First-principles data

Cd5SSe2Te2 (Cm) by PBEsol -> bulk modulus 49 GPa
La3Pt2CuIn3 (P-62m) by PBEsol -> bulk modulus 89 GPa
monoclinic ordered Ta$_{0.5}$Nb$_{0.5}$Cl$_3$Br (C2, no. 5) by rev-vdW-DF2 -> bulk modulus 18 GPa
Cd2SSe (I-42d) by Stillinger-Weber (force field) -> bulk modulus 57 GPa
tetragonal Nb1 V4 W5 (P4/mmm, no. 123) by PBEsol -> bulk modulus 260 GPa
tetragonal Ba2 Bi2 S1 Y2 (I4/mmm, no. 139) by PET-OMat-S (machine-learned potential) -> bulk modulus 37 GPa
SrVAlS4 (P4/nbm) by r2SCAN -> bulk modulus 38 GPa
rhombohedral Ga1 Ni1 Rh2 Sc4 (R-3m, no. 166) by PET-OMat-S (machine-learned potential) -> bulk modulus 111 GPa
Cs2RbK2LiBi2 (R3m) by MACE-MPA-0 (machine-learned potential) -> bulk modulus 12 GPa
monoclinic strontium carbonate (SrCO$_3$) (P2$_1$/m, no. 11) by SevenNet-l3i5 (machine-learned potential) -> bulk modulus 56 GPa [experiment: SrCO3 (strontianite, Pnma): bulk modulus 58 GPa (isothermal, pressure derivative assumed 4, DAC compression)]
monoclinic Al2 Ca4 Cu3 Zn3 (Pm, no. 6) by PBEsol -> bulk modulus 63 GPa
monoclinic La1 Te3 Zr1 (C2/m, no. 12) by PBEsol -> bulk modulus 50 GPa
triclinic O16 Ti7 W1 (P1, no. 1) by SevenNet-0 (machine-learned potential) -> bulk modulus 159 GPa
monoclinic Co1 O4 V1 (C2/m, no. 12) by PET-OMat-S (machine-learned potential) -> bulk modulus 158 GPa
orthorhombic Al1 Co3 Mo2 Ti6 (Cmmm, no. 65) by EAM (force field) -> bulk modulus 125 GPa
tetragonal F1 H2 K2 Rb1 (I4/mmm, no. 139) by PET-MAD-S 1.6+D3(BJ) (machine-learned potential) -> bulk modulus 20 GPa
tetragonal Co2 In1 Ti2 (P4/mbm, no. 127) by SevenNet-0 (machine-learned potential) -> bulk modulus 132 GPa
tetragonal Ag1 Au1 Cu2 In8 (I4/mmm, no. 139) by SevenNet-l3i5 (machine-learned potential) -> bulk modulus 53 GPa
rhombohedral tungsten disulfide by GFN1-xTB (tight binding) (remark: doubtful: it relaxed to a cell whose proportions differ from the given one's by over 8%) -> bulk modulus 62 GPa [experiment: WS2 (P63/mmc): bulk modulus 61 GPa]
hexagonal Al3 Ru1 Sc3 Sn2 (P-62m, no. 189) by PBEsol -> bulk modulus 93 GPa
monoclinic Co1 Ir1 Rh1 Ru2 (C2/c, no. 15) by PET-OMat-S (machine-learned potential) -> bulk modulus 262 GPa
tetragonal Hf1 Mn2 Nb1 (P4/mmm, no. 123) by MACE-MPA-0 (machine-learned potential) -> bulk modulus 192 GPa
orthorhombic Co6 Fe6 Ni1 Pt1 (Amm2, no. 38) by EAM (force field) -> bulk modulus 155 GPa
tetragonal Cu2 Pd3 W1 (P4/mmm, no. 123) by EAM (force field) (remark: doubtful: it relaxed to a cell whose proportions differ from the given one's by over 8%) -> bulk modulus 156 GPa